Relaxed structures from a DFT study of Mo((CH3)3CN)2Cl2 adsorbed on Mo(110) precovered with 24.0 B per nm²

They can include metastable forms and reference structures, such as a clean host or a free molecule. Learned potentials proposed many of the starting structures, and made any amorphous part.

A slab (B42C8Cl2H18Mo101N2), relaxed in rev-vdW-DF2 with the first 50 atoms held:
173
Lattice="13.6343 0 0 -4.5448 12.8545 0 0 0 30" pbc="T T F"
Mo 0 0 6
Mo 2.727 0 6
Mo 5.454 0 6
Mo 8.181 0 6
Mo 10.907 0 6
Mo -0.909 2.571 6
Mo 1.818 2.571 6
Mo 4.545 2.571 6
Mo 7.272 2.571 6
Mo 9.998 2.571 6
Mo -1.818 5.142 6
Mo 0.909 5.142 6
Mo 3.636 5.142 6
Mo 6.363 5.142 6
Mo 9.089 5.142 6
Mo -2.727 7.713 6
Mo 0 7.713 6
Mo 2.727 7.713 6
Mo 5.454 7.713 6
Mo 8.181 7.713 6
Mo -3.636 10.284 6
Mo -0.909 10.284 6
Mo 1.818 10.284 6
Mo 4.545 10.284 6
Mo 7.272 10.284 6
Mo 0.909 1.286 8.226
Mo 3.636 1.286 8.226
Mo 6.363 1.286 8.226
Mo 9.089 1.286 8.226
Mo 11.816 1.286 8.226
Mo 0 3.856 8.226
Mo 2.727 3.856 8.226
Mo 5.454 3.856 8.226
Mo 8.181 3.856 8.226
Mo 10.907 3.856 8.226
Mo -0.909 6.427 8.226
Mo 1.818 6.427 8.226
Mo 4.545 6.427 8.226
Mo 7.272 6.427 8.226
Mo 9.999 6.427 8.226
Mo -1.818 8.998 8.226
Mo 0.909 8.998 8.226
Mo 3.636 8.998 8.226
Mo 6.363 8.998 8.226
Mo 9.089 8.998 8.226
Mo -2.727 11.569 8.226
Mo 0 11.569 8.226
Mo 2.727 11.569 8.226
Mo 5.454 11.569 8.226
Mo 8.181 11.569 8.226
Mo 8.234 0.017 10.288
Mo 9.048 5.101 10.332
Mo 2.766 0.102 10.364
Mo 7.209 2.543 10.409
Mo 10.03 2.56 10.381
Mo 12.704 2.555 10.429
Mo 6.369 5.14 10.447
Mo 11.8 5.132 10.38
Mo -2.7 7.793 10.389
Mo 1.765 10.201 10.418
Mo 0.017 0.006 10.53
Mo 1.815 2.6 10.499
Mo 4.543 2.577 10.502
Mo 0.88 5.133 10.473
Mo 3.649 5.136 10.487
Mo -0.042 7.674 10.5
Mo 2.718 7.68 10.504
Mo 5.47 7.731 10.523
Mo 8.146 7.756 10.462
Mo 4.619 10.206 10.489
Mo -3.625 10.33 10.505
Mo -0.885 10.318 10.487
Mo 0.879 12.848 10.498
Mo 6.394 12.797 10.478
Mo 7.309 10.28 10.59
Mo 2.907 11.579 12.222
Mo 9.991 6.449 12.301
Mo 9.097 1.283 12.492
Mo 8.185 3.662 12.542
Mo -2.357 11.934 12.509
Mo 11.798 1.284 12.634
Mo -0.222 3.802 12.591
Mo 5.431 3.828 12.744
Mo 10.715 3.964 12.683
Mo 7.36 6.247 12.687
Mo 1.796 6.313 12.711
Mo 4.634 6.458 12.688
Mo 6.521 1.103 12.791
Mo 0.945 1.378 12.779
Mo 2.632 3.896 12.793
Mo 0.749 8.798 12.762
Mo -1.943 9.212 12.79
Mo 3.789 1.379 12.875
Mo -1.037 6.317 12.859
Mo 9.072 8.906 12.909
Mo 3.422 8.955 12.871
Mo 8.421 11.55 12.937
Mo 6.408 8.906 12.952
Mo 5.533 11.475 12.988
Mo 0.266 11.37 13.052
B 2.018 10.407 13.899
B 8.999 5.212 14.038
B -3.379 10.653 14.03
B 3.793 12.663 14.041
B 10.93 7.442 14.121
B 10.263 2.187 14.164
B 6.917 2.845 14.222
B 3.601 10.922 14.341
B 2.144 12.097 14.343
B 6.964 12.566 14.34
B 13.061 0.399 14.446
B 10.033 0.517 14.385
B -0.456 2.125 14.421
B 11.721 2.973 14.416
B 7.324 4.477 14.405
B 4.25 4.926 14.432
B 10.646 5.729 14.402
B 9.267 6.935 14.447
B 1.874 7.734 14.43
B 7.81 7.821 14.403
B -1.042 7.952 14.413
B 4.887 9.816 14.399
B -1.629 10.852 14.408
B -3.646 12.382 14.364
B 5.207 0.314 14.489
B 2.269 0.639 14.538
B 5.39 2.119 14.529
B 2.387 2.372 14.508
B 4.008 3.151 14.521
B 0.909 3.257 14.494
B -1.618 4.667 14.513
B 5.96 5.454 14.479
B 0.383 6.814 14.536
B 3.37 7.131 14.523
B 6.245 7.184 14.489
B 4.828 8.128 14.507
B -0.94 12.538 14.509
B -0.573 9.576 14.575
B 0.123 5.016 14.653
B 4.788 6.479 15.122
B 0.431 8.394 15.437
B -0.586 3.518 15.511
H 3.006 9.87 16.646
H 0.76 11.096 16.573
Mo 0.471 6.458 16.813
N 0.825 8.342 16.846
H 9.991 5.52 16.85
H 10.553 8.011 16.968
Cl -0.647 3.158 17.285
N -1.1 6.25 17.497
H -0.593 10.547 17.596
C 0.498 10.684 17.558
C 2.754 9.552 17.668
C 1.235 9.37 17.826
C 10.27 5.427 17.907
H 3.281 8.61 17.879
Cl 2.142 5.398 17.951
C 10.823 7.888 18.027
H 10.628 4.406 18.087
C 11.338 6.464 18.294
H -2.052 8.641 18.281
H 0.783 11.426 18.318
H 3.112 10.324 18.366
H 9.371 5.605 18.516
H 9.927 8.076 18.638
C 0.925 8.875 19.243
H 1.39 7.897 19.435
H -0.158 8.797 19.403
C -1.906 6.267 19.77
H -1.51 5.254 19.926
H 1.326 9.593 19.973
H -1.147 6.994 20.085
H 10.835 6.397 20.399

A slab (B42C8Cl2H18Mo101N2), relaxed in rev-vdW-DF2 with the first 50 atoms held:
173
Lattice="13.6343 0 0 -4.5448 12.8545 0 0 0 30" pbc="T T F"
Mo 0 0 6
Mo 2.727 0 6
Mo 5.454 0 6
Mo 8.181 0 6
Mo 10.907 0 6
Mo -0.909 2.571 6
Mo 1.818 2.571 6
Mo 4.545 2.571 6
Mo 7.272 2.571 6
Mo 9.998 2.571 6
Mo -1.818 5.142 6
Mo 0.909 5.142 6
Mo 3.636 5.142 6
Mo 6.363 5.142 6
Mo 9.089 5.142 6
Mo -2.727 7.713 6
Mo 0 7.713 6
Mo 2.727 7.713 6
Mo 5.454 7.713 6
Mo 8.181 7.713 6
Mo -3.636 10.284 6
Mo -0.909 10.284 6
Mo 1.818 10.284 6
Mo 4.545 10.284 6
Mo 7.272 10.284 6
Mo 0.909 1.286 8.226
Mo 3.636 1.286 8.226
Mo 6.363 1.286 8.226
Mo 9.089 1.286 8.226
Mo 11.816 1.286 8.226
Mo 0 3.856 8.226
Mo 2.727 3.856 8.226
Mo 5.454 3.856 8.226
Mo 8.181 3.856 8.226
Mo 10.907 3.856 8.226
Mo -0.909 6.427 8.226
Mo 1.818 6.427 8.226
Mo 4.545 6.427 8.226
Mo 7.272 6.427 8.226
Mo 9.999 6.427 8.226
Mo -1.818 8.998 8.226
Mo 0.909 8.998 8.226
Mo 3.636 8.998 8.226
Mo 6.363 8.998 8.226
Mo 9.089 8.998 8.226
Mo -2.727 11.569 8.226
Mo 0 11.569 8.226
Mo 2.727 11.569 8.226
Mo 5.454 11.569 8.226
Mo 8.181 11.569 8.226
Mo 8.233 0.025 10.29
Mo 9.035 5.099 10.328
Mo 2.769 0.101 10.364
Mo 7.199 2.549 10.417
Mo 12.695 2.536 10.419
Mo 10.022 2.557 10.384
Mo 11.804 5.119 10.375
Mo -2.692 7.795 10.383
Mo 8.151 7.758 10.447
Mo 1.772 10.209 10.416
Mo 5.425 0.003 10.502
Mo 1.797 2.599 10.504
Mo 4.542 2.584 10.508
Mo 0.87 5.138 10.483
Mo 3.639 5.134 10.474
Mo 6.364 5.147 10.456
Mo -0.027 7.676 10.514
Mo 2.708 7.679 10.503
Mo 5.473 7.738 10.485
Mo 4.614 10.211 10.494
Mo -3.608 10.326 10.51
Mo -0.865 10.312 10.503
Mo 6.391 12.795 10.488
Mo -4.52 12.853 10.536
Mo 7.312 10.284 10.587
Mo 2.911 11.594 12.227
Mo 9.967 6.442 12.282
Mo 9.093 1.285 12.506
Mo 8.146 3.684 12.544
Mo -2.329 11.94 12.518
Mo 11.786 1.259 12.639
Mo -0.268 3.782 12.607
Mo 4.627 6.489 12.626
Mo 10.669 3.941 12.677
Mo 7.369 6.285 12.709
Mo 6.52 1.13 12.806
Mo 0.937 1.366 12.802
Mo 2.61 3.878 12.754
Mo 5.393 3.896 12.788
Mo -1.077 6.335 12.756
Mo 1.864 6.311 12.769
Mo 0.811 8.76 12.814
Mo -1.93 9.237 12.828
Mo 3.794 1.389 12.866
Mo 6.399 8.936 12.872
Mo 9.076 8.915 12.877
Mo 3.493 9.031 12.856
Mo 8.432 11.543 12.932
Mo 5.551 11.461 13.043
Mo 0.293 11.376 13.077
B 2.03 10.409 13.929
B -3.354 10.657 14.037
B 3.804 12.657 14.048
B 8.982 5.226 14.052
B 10.917 7.469 14.072
B 10.274 2.183 14.179
B 6.89 2.89 14.221
B 2.152 12.111 14.35
B 10.05 0.518 14.389
B 11.723 2.99 14.414
B 7.287 4.53 14.402
B 0.193 5.084 14.393
B 10.629 5.77 14.4
B 9.227 6.964 14.365
B 6.191 7.198 14.36
B -0.985 7.919 14.364
B 4.762 8.079 14.445
B -1.579 10.846 14.418
B 3.608 10.928 14.354
B -3.633 12.378 14.361
B 6.981 12.548 14.368
B 5.21 0.346 14.492
B 13.066 0.379 14.482
B 2.291 0.643 14.534
B -0.461 2.099 14.48
B 5.367 2.167 14.525
B 2.438 2.371 14.512
B 0.967 3.199 14.465
B 3.985 3.226 14.525
B -1.639 4.725 14.451
B 4.165 5.119 14.463
B 5.92 5.52 14.489
B 0.361 6.811 14.481
B 3.384 6.921 14.52
B -0.925 12.536 14.529
B 7.782 7.962 14.571
B -0.482 9.587 14.647
B 4.881 9.772 14.607
B 1.88 7.638 14.688
B -0.507 3.669 15.112
B 0.455 8.343 15.212
B 4.877 6.582 15.513
Cl 7.639 8.777 16.29
Mo 5.113 8.849 16.827
H 5.721 4.277 16.944
N 4.981 6.939 16.969
H 3.276 4.848 17.124
Cl 2.917 9.489 17.171
H 7.413 11.598 17.406
H 5.759 12.253 17.526
H 6.95 5.273 17.769
C 5.936 4.854 17.854
C 3.472 5.391 18.06
C 4.902 5.968 18.08
C 6.626 11.907 18.109
H 2.729 6.195 18.166
N 5.72 9.645 18.247
H 5.915 4.16 18.708
H 7.006 12.751 18.704
H 3.354 4.685 18.896
C 6.228 10.746 19.035
H 8.242 9.912 19.161
C 5.167 6.663 19.416
H 6.178 7.094 19.439
H 4.202 11.475 19.401
H 4.44 7.469 19.596
C 7.44 10.241 19.836
C 5.085 11.167 19.977
H 5.081 5.928 20.228
H 7.155 9.4 20.484
H 7.827 11.055 20.466
H 4.8 10.338 20.64
H 5.42 12.014 20.593

A slab (B42C8Cl2H18Mo101N2), relaxed in rev-vdW-DF2 with the first 50 atoms held:
173
Lattice="13.6343 0 0 -4.5448 12.8545 0 0 0 30" pbc="T T F"
Mo 0 0 6
Mo 2.727 0 6
Mo 5.454 0 6
Mo 8.181 0 6
Mo 10.907 0 6
Mo -0.909 2.571 6
Mo 1.818 2.571 6
Mo 4.545 2.571 6
Mo 7.272 2.571 6
Mo 9.998 2.571 6
Mo -1.818 5.142 6
Mo 0.909 5.142 6
Mo 3.636 5.142 6
Mo 6.363 5.142 6
Mo 9.089 5.142 6
Mo -2.727 7.713 6
Mo 0 7.713 6
Mo 2.727 7.713 6
Mo 5.454 7.713 6
Mo 8.181 7.713 6
Mo -3.636 10.284 6
Mo -0.909 10.284 6
Mo 1.818 10.284 6
Mo 4.545 10.284 6
Mo 7.272 10.284 6
Mo 0.909 1.286 8.226
Mo 3.636 1.286 8.226
Mo 6.363 1.286 8.226
Mo 9.089 1.286 8.226
Mo 11.816 1.286 8.226
Mo 0 3.856 8.226
Mo 2.727 3.856 8.226
Mo 5.454 3.856 8.226
Mo 8.181 3.856 8.226
Mo 10.907 3.856 8.226
Mo -0.909 6.427 8.226
Mo 1.818 6.427 8.226
Mo 4.545 6.427 8.226
Mo 7.272 6.427 8.226
Mo 9.999 6.427 8.226
Mo -1.818 8.998 8.226
Mo 0.909 8.998 8.226
Mo 3.636 8.998 8.226
Mo 6.363 8.998 8.226
Mo 9.089 8.998 8.226
Mo -2.727 11.569 8.226
Mo 0 11.569 8.226
Mo 2.727 11.569 8.226
Mo 5.454 11.569 8.226
Mo 8.181 11.569 8.226
Mo 8.236 0.022 10.291
Mo 9.041 5.101 10.324
Mo 2.762 0.096 10.377
Mo 7.207 2.543 10.407
Mo 12.704 2.54 10.417
Mo 10.028 2.558 10.382
Mo 6.361 5.147 10.447
Mo 11.806 5.122 10.371
Mo -2.7 7.793 10.386
Mo 1.767 10.207 10.412
Mo 0.023 0 10.538
Mo 1.807 2.603 10.51
Mo 4.539 2.58 10.503
Mo 0.882 5.137 10.485
Mo 3.642 5.136 10.492
Mo -0.036 7.675 10.49
Mo 2.725 7.681 10.498
Mo 5.471 7.732 10.524
Mo 8.142 7.764 10.463
Mo 4.624 10.209 10.482
Mo -3.618 10.325 10.514
Mo -0.882 10.32 10.486
Mo 6.397 12.797 10.483
Mo 0.88 12.852 10.494
Mo 7.311 10.284 10.594
Mo 2.915 11.576 12.219
Mo 9.968 6.439 12.288
Mo 9.1 1.296 12.501
Mo 8.168 3.682 12.532
Mo -2.344 11.929 12.535
Mo 11.796 1.275 12.629
Mo -0.256 3.797 12.602
Mo 5.431 3.83 12.743
Mo 10.688 3.95 12.667
Mo 7.347 6.257 12.687
Mo 4.604 6.468 12.703
Mo 0.794 8.807 12.721
Mo 6.534 1.108 12.786
Mo 0.946 1.383 12.785
Mo 2.636 3.93 12.805
Mo -1.071 6.351 12.763
Mo 1.834 6.372 12.768
Mo 3.443 8.982 12.847
Mo -1.923 9.26 12.846
Mo 3.789 1.387 12.854
Mo 9.088 8.913 12.911
Mo 6.401 8.914 12.957
Mo 0.287 11.388 13.037
Mo 5.543 11.486 12.998
Mo 8.427 11.549 12.952
B 2.01 10.39 13.925
B 8.999 5.221 14.042
B 3.793 12.666 14.037
B 10.92 7.475 14.08
B -3.35 10.657 14.063
B 10.282 2.197 14.174
B 6.925 2.853 14.216
B 2.15 12.088 14.327
B 10.038 0.528 14.391
B 11.732 3.004 14.414
B 7.318 4.488 14.406
B 4.252 4.913 14.435
B 0.22 5.105 14.389
B 10.643 5.777 14.407
B 9.258 6.947 14.436
B 7.803 7.829 14.397
B -0.999 7.923 14.372
B 4.897 9.838 14.412
B 3.595 10.926 14.355
B -3.646 12.39 14.369
B 6.966 12.57 14.356
B 5.208 0.323 14.453
B 13.06 0.395 14.473
B 2.279 0.631 14.53
B -0.452 2.111 14.473
B 5.401 2.12 14.515
B 2.437 2.353 14.497
B 4.021 3.147 14.523
B 0.981 3.208 14.461
B -1.62 4.741 14.451
B 5.949 5.465 14.483
B 0.362 6.844 14.496
B 3.338 7.221 14.546
B 6.232 7.193 14.489
B 4.82 8.15 14.513
B -1.55 10.844 14.493
B -0.935 12.523 14.503
B 1.808 7.785 14.616
B -0.472 9.566 14.601
B -0.493 3.68 15.106
B 4.758 6.49 15.105
B 0.349 8.285 15.545
H 1.75 6.052 16.652
Cl -3.086 9.248 16.783
N 0.212 8.367 17.05
Cl 0.706 11.643 17.068
H 2.891 8.281 17.172
Mo -0.863 9.911 17.158
H 0.166 5.677 17.392
C 1.153 6.131 17.569
C 1.01 7.584 18.042
C 2.388 8.259 18.148
H 1.664 5.553 18.352
H 2.288 9.291 18.513
N -1.173 10.237 18.823
H 3.018 7.693 18.851
H -3.361 11.737 19.01
H -1.917 12.789 19.005
H -0.713 7.203 19.324
C 0.316 7.582 19.406
C -2.503 12.078 19.605
H 0.29 8.585 19.845
C -1.629 10.88 20.027
H 0.878 6.926 20.085
H -3.297 9.489 20.23
H 0.217 12.03 20.202
H -2.876 12.595 20.502
C -2.455 9.861 20.831
C -0.398 11.357 20.816
H -1.836 9.007 21.137
H 0.221 10.507 21.134
H -2.852 10.347 21.733
H -0.731 11.901 21.712

A slab (B42C8Cl2H18Mo101N2), relaxed in rev-vdW-DF2 with the first 50 atoms held:
173
Lattice="13.6343 0 0 -4.5448 12.8545 0 0 0 30" pbc="T T F"
Mo 0 0 6
Mo 2.727 0 6
Mo 5.454 0 6
Mo 8.181 0 6
Mo 10.907 0 6
Mo -0.909 2.571 6
Mo 1.818 2.571 6
Mo 4.545 2.571 6
Mo 7.272 2.571 6
Mo 9.998 2.571 6
Mo -1.818 5.142 6
Mo 0.909 5.142 6
Mo 3.636 5.142 6
Mo 6.363 5.142 6
Mo 9.089 5.142 6
Mo -2.727 7.713 6
Mo 0 7.713 6
Mo 2.727 7.713 6
Mo 5.454 7.713 6
Mo 8.181 7.713 6
Mo -3.636 10.284 6
Mo -0.909 10.284 6
Mo 1.818 10.284 6
Mo 4.545 10.284 6
Mo 7.272 10.284 6
Mo 0.909 1.286 8.226
Mo 3.636 1.286 8.226
Mo 6.363 1.286 8.226
Mo 9.089 1.286 8.226
Mo 11.816 1.286 8.226
Mo 0 3.856 8.226
Mo 2.727 3.856 8.226
Mo 5.454 3.856 8.226
Mo 8.181 3.856 8.226
Mo 10.907 3.856 8.226
Mo -0.909 6.427 8.226
Mo 1.818 6.427 8.226
Mo 4.545 6.427 8.226
Mo 7.272 6.427 8.226
Mo 9.999 6.427 8.226
Mo -1.818 8.998 8.226
Mo 0.909 8.998 8.226
Mo 3.636 8.998 8.226
Mo 6.363 8.998 8.226
Mo 9.089 8.998 8.226
Mo -2.727 11.569 8.226
Mo 0 11.569 8.226
Mo 2.727 11.569 8.226
Mo 5.454 11.569 8.226
Mo 8.181 11.569 8.226
Mo 8.234 0.025 10.287
Mo 9.035 5.104 10.336
Mo 2.767 0.095 10.366
Mo 7.2 2.546 10.416
Mo 12.699 2.537 10.419
Mo 10.02 2.558 10.385
Mo 6.37 5.144 10.445
Mo 11.807 5.118 10.37
Mo -2.69 7.798 10.379
Mo 1.765 10.213 10.415
Mo 1.798 2.594 10.502
Mo 4.54 2.579 10.499
Mo 0.877 5.141 10.491
Mo 3.639 5.135 10.472
Mo -0.026 7.672 10.507
Mo 2.709 7.687 10.501
Mo 5.479 7.732 10.494
Mo 8.148 7.762 10.473
Mo 4.618 10.213 10.479
Mo -3.612 10.326 10.518
Mo -0.871 10.309 10.503
Mo -4.522 12.849 10.534
Mo 6.395 12.796 10.482
Mo 0.88 12.853 10.497
Mo 7.313 10.28 10.596
Mo 2.916 11.592 12.22
Mo 10 6.471 12.268
Mo 9.097 1.286 12.496
Mo -2.343 11.931 12.519
Mo 11.792 1.259 12.632
Mo 8.158 3.674 12.567
Mo -0.261 3.784 12.605
Mo 4.616 6.494 12.618
Mo 5.392 3.877 12.737
Mo 10.687 3.946 12.667
Mo 6.515 1.125 12.792
Mo 0.935 1.363 12.802
Mo 2.614 3.873 12.76
Mo -1.064 6.339 12.768
Mo 1.88 6.305 12.802
Mo 7.358 6.266 12.781
Mo 0.775 8.737 12.81
Mo 3.464 8.983 12.786
Mo -1.948 9.235 12.834
Mo 3.787 1.369 12.857
Mo 6.412 8.914 12.931
Mo 9.06 8.895 12.938
Mo 8.426 11.541 12.942
Mo 5.544 11.46 13.01
Mo 0.287 11.367 13.065
B 2.028 10.39 13.895
B 9.051 5.232 13.97
B 3.8 12.659 14.04
B 10.937 7.471 14.088
B -3.364 10.655 14.054
B 10.277 2.188 14.171
B 6.872 2.878 14.221
B 3.604 10.919 14.348
B 2.149 12.093 14.34
B 10.041 0.517 14.385
B 11.727 2.992 14.415
B 7.21 4.513 14.369
B -1.62 4.725 14.446
B 0.212 5.088 14.388
B 4.152 5.098 14.415
B 5.866 5.508 14.419
B 10.66 5.772 14.388
B 9.271 6.937 14.41
B -0.978 7.929 14.378
B 4.783 8.103 14.442
B 4.882 9.796 14.407
B -1.591 10.849 14.418
B -3.638 12.375 14.371
B 6.968 12.549 14.362
B 5.211 0.328 14.479
B 13.059 0.375 14.48
B 2.288 0.633 14.535
B -0.462 2.094 14.479
B 5.359 2.149 14.52
B 2.439 2.357 14.5
B 0.972 3.186 14.462
B 3.989 3.207 14.503
B 0.372 6.831 14.482
B 3.404 7.022 14.539
B 6.23 7.215 14.53
B 7.79 7.812 14.547
B -0.926 12.529 14.519
B -0.488 9.601 14.643
B 1.88 7.687 14.702
B -0.495 3.667 15.11
B 0.459 8.369 15.229
B 4.849 6.564 15.507
H 2.443 5.715 16.628
Cl 6.763 9.633 16.749
Cl 8.124 5.365 16.936
N 5.056 6.67 17.005
Mo 6.833 7.312 17.097
H 3.51 4.443 17.283
H 2.843 8.166 17.265
C 2.993 5.386 17.519
C 3.978 6.454 18.021
C 3.267 7.803 18.213
H 2.258 5.188 18.313
H 3.97 8.559 18.594
N 7.232 7.538 18.76
H 9.24 9.306 18.781
H 9.901 7.649 18.895
H 2.445 7.686 18.935
H 5.18 5.062 19.194
C 4.579 5.972 19.343
C 9.365 8.438 19.442
H 5.211 6.741 19.801
C 7.995 7.921 19.922
H 3.761 5.74 20.04
H 7.061 9.891 19.982
H 8.659 5.87 20.253
H 9.97 8.738 20.31
C 7.216 9.032 20.648
C 8.161 6.676 20.809
H 6.237 8.666 20.989
H 7.187 6.31 21.161
H 7.79 9.363 21.526
H 8.777 6.935 21.683

A slab (B42C8Cl2H18Mo101N2), relaxed in rev-vdW-DF2 with the first 50 atoms held:
173
Lattice="13.6343 0 0 -4.5448 12.8545 0 0 0 30" pbc="T T F"
Mo 0 0 6
Mo 2.727 0 6
Mo 5.454 0 6
Mo 8.181 0 6
Mo 10.907 0 6
Mo -0.909 2.571 6
Mo 1.818 2.571 6
Mo 4.545 2.571 6
Mo 7.272 2.571 6
Mo 9.998 2.571 6
Mo -1.818 5.142 6
Mo 0.909 5.142 6
Mo 3.636 5.142 6
Mo 6.363 5.142 6
Mo 9.089 5.142 6
Mo -2.727 7.713 6
Mo 0 7.713 6
Mo 2.727 7.713 6
Mo 5.454 7.713 6
Mo 8.181 7.713 6
Mo -3.636 10.284 6
Mo -0.909 10.284 6
Mo 1.818 10.284 6
Mo 4.545 10.284 6
Mo 7.272 10.284 6
Mo 0.909 1.286 8.226
Mo 3.636 1.286 8.226
Mo 6.363 1.286 8.226
Mo 9.089 1.286 8.226
Mo 11.816 1.286 8.226
Mo 0 3.856 8.226
Mo 2.727 3.856 8.226
Mo 5.454 3.856 8.226
Mo 8.181 3.856 8.226
Mo 10.907 3.856 8.226
Mo -0.909 6.427 8.226
Mo 1.818 6.427 8.226
Mo 4.545 6.427 8.226
Mo 7.272 6.427 8.226
Mo 9.999 6.427 8.226
Mo -1.818 8.998 8.226
Mo 0.909 8.998 8.226
Mo 3.636 8.998 8.226
Mo 6.363 8.998 8.226
Mo 9.089 8.998 8.226
Mo -2.727 11.569 8.226
Mo 0 11.569 8.226
Mo 2.727 11.569 8.226
Mo 5.454 11.569 8.226
Mo 8.181 11.569 8.226
Mo 8.249 0.042 10.262
Mo 9.036 5.113 10.324
Mo 2.778 0.066 10.423
Mo 12.698 2.53 10.433
Mo 7.211 2.559 10.395
Mo 10.032 2.564 10.379
Mo 11.806 5.118 10.37
Mo 6.362 5.157 10.45
Mo -2.703 7.8 10.386
Mo 1.788 10.19 10.41
Mo 5.443 0.01 10.454
Mo 1.815 2.594 10.483
Mo 4.54 2.579 10.492
Mo 0.87 5.138 10.475
Mo 3.64 5.129 10.467
Mo -0.033 7.679 10.507
Mo 2.709 7.681 10.521
Mo 5.467 7.73 10.511
Mo 8.138 7.772 10.48
Mo 4.626 10.198 10.521
Mo -3.629 10.331 10.527
Mo -0.877 10.31 10.504
Mo -4.522 12.85 10.51
Mo 6.397 12.795 10.495
Mo 7.299 10.283 10.609
Mo 2.942 11.623 12.185
Mo 9.975 6.45 12.282
Mo 9.103 1.288 12.496
Mo 8.164 3.688 12.518
Mo -0.265 3.802 12.6
Mo -2.428 11.866 12.635
Mo 11.755 1.228 12.685
Mo 0.954 1.409 12.712
Mo 5.437 3.827 12.726
Mo 10.681 3.954 12.656
Mo 7.373 6.281 12.728
Mo 4.59 6.45 12.654
Mo 6.529 1.137 12.761
Mo 3.779 1.359 12.843
Mo 2.634 3.91 12.763
Mo 1.827 6.336 12.761
Mo -1.087 6.366 12.753
Mo 0.737 8.756 12.828
Mo -1.947 9.264 12.846
Mo 0.291 11.465 12.845
Mo 8.362 11.588 12.926
Mo 6.357 8.927 12.954
Mo 9.055 8.922 12.977
Mo 3.399 9.039 12.954
Mo 5.541 11.463 13.122
B 1.944 10.458 13.853
B 8.999 5.21 14.042
B 3.778 12.683 14.034
B 10.906 7.483 14.09
B 10.272 2.213 14.182
B 6.925 2.852 14.203
B -3.504 10.64 14.234
B 3.526 10.962 14.269
B 2.105 12.133 14.305
B -3.699 12.517 14.324
B 10.025 0.548 14.356
B 13.083 0.489 14.361
B -0.446 2.17 14.381
B 11.72 3.031 14.411
B 7.321 4.479 14.399
B -1.628 4.753 14.438
B 4.223 4.908 14.392
B 0.213 5.109 14.379
B 5.933 5.432 14.433
B 10.633 5.773 14.401
B 9.236 6.935 14.393
B -1.017 7.92 14.402
B 4.758 8.027 14.354
B -1.38 10.881 14.36
B 5.214 0.337 14.459
B 2.271 0.627 14.515
B 5.392 2.128 14.494
B 2.43 2.351 14.486
B 4.011 3.143 14.485
B 0.991 3.237 14.452
B 0.351 6.841 14.473
B 3.319 7.076 14.514
B 6.192 7.157 14.462
B 7.771 7.848 14.455
B -0.904 12.517 14.499
B 4.833 9.797 14.649
B 1.837 7.723 14.676
B -0.521 9.57 14.724
B 6.937 12.479 14.774
B -0.491 3.699 15.094
B 4.756 6.439 15.091
B 0.422 8.355 15.257
Mo 7.407 10.03 15.623
Cl 9.947 10.369 16.091
N 7.153 11.91 16.117
H 7.756 6.104 16.546
Cl 4.89 9.823 16.537
H 10.031 1.141 16.82
H 12.447 1.666 16.788
N 7.641 8.831 16.877
H 9.938 7.417 17.063
H 0.048 0.469 17.264
H 6.248 6.551 17.394
C 7.069 12.61 17.428
C 12.679 0.86 17.493
C 7.341 6.477 17.491
H 4.882 12.468 17.517
C 10.214 0.377 17.587
C 7.95 7.832 17.885
C 9.479 7.7 18.02
H 7.571 5.747 18.281
H 9.932 8.639 18.366
H 12.69 1.285 18.508
H 8.308 11.162 18.483
H 10.151 0.856 18.576
H 6.554 10.836 18.581
C 7.314 11.625 18.569
H 9.699 6.915 18.76
H 6.256 8.438 19.132
C 7.338 8.271 19.229
H 7.268 12.161 19.527
H 7.811 9.184 19.609
H 7.499 7.468 19.962
